We ran RPA@r²SCAN on SrRhO6I in P312 and found that its ΔE_f is -1.28 eV atom⁻¹.

When Cu2HgSiSeTe3 in Cm is calculated with SevenNet-l3i5 (machine-learned potential), the ΔE_f is -0.16 eV atom⁻¹.

We ran HSE06 on In2S3 (indium sulfide) in C2/m (remark: doubtful: it includes the strain energy of another functional's geometry) and found that its ΔE_f is -0.62 eV atom⁻¹. Experiment gives In2S3 (I41/amd) a formation enthalpy of -82.8 kcal/mol (Knudsen mass spectrometry).

When ordered Ba2Sb0.25P0.75 in Amm2 is calculated with LDA (remark: doubtful: it includes the strain energy of another functional's geometry), the ΔE_f is -0.83 eV atom⁻¹.